Simulation summary

LuMoO4Br [P-1], -0.8% uniaxial strain along [001]
functional: HSE06
maximum first-shell bond length around oxygen: 1.807 Å
mean lateral strain ε_lat: 0.182 %

TiSiO4 [Cmmm]
functional: r2SCAN
maximum first-shell bond length around oxygen: 1.997 Å